Task: estimate the r2SCAN meta-GGA result for S_Si substitutional defect at the coincidence-site interface of tetragonal-phase WSi₂(110) and N-terminated TiN(111) (interfacial solute density of one atom per 0.71 nm², 4:9 surface cells in coincidence at 0.2°, TiN side strained by 1.2% and 0.4%) (remark: not checked against measurements; an idealized interface, with no sites tried inside the TiN; the fracture surfaces are metastable).
Answer: free surface segregation energy, bulk WSi₂ substitutional site → WSi₂ fracture surface (negative when surface-bound) -4.44 eV